At the DFT (r2SCAN) level, orthorhombic V12Au3Al in #47 shows a net magnetization of 0.00 μ_B/atom.
According to r2SCAN+U, K2LiPuCl5 in Cmc21 has a net magnetization of 0.67 μ_B/atom.
At the r2SCAN+rVV10 level, monoclinic KAgYCl6 in #5 shows a net magnetization of 0.00 μ_B/atom.
At the r2SCAN+U level, monoclinic La2NiRhO6 in #14 shows a net magnetization of 0.00 μ_B/atom.